detailed balance with unit sticking on rev-vdW-DF2 gives the BH2F adsorbate on Mo(111) (remark: this method missed its lab check on binding energies) a log10 k_des (s⁻¹) at 200 °C of -3.7, a log10 k_des (s⁻¹) at 300 °C of -0.1 and a log10 k_des (s⁻¹) at 400 °C of 2.4.
detailed balance with unit sticking on RPBE//rev-vdW-DF2 gives the CHCCHCHCCH adsorbate on Ru(10-11) (remark: the same calculation in rev-vdW-DF2 missed its lab check on binding energies) a log10 k_des (s⁻¹) at 200 °C of -32.0, a log10 k_des (s⁻¹) at 300 °C of -22.9 and a log10 k_des (s⁻¹) at 400 °C of -16.5.
detailed balance with unit sticking on RPBE//rev-vdW-DF2 predicts that H2O on the Mo/Si-terminated (110) surface of tetragonal MoSi2 (remark: the same calculation in rev-vdW-DF2 missed its lab check on binding energies) has a log10 k_des (s⁻¹) at 200 °C of 12.5, a log10 k_des (s⁻¹) at 300 °C of 12.9 and a log10 k_des (s⁻¹) at 400 °C of 13.1.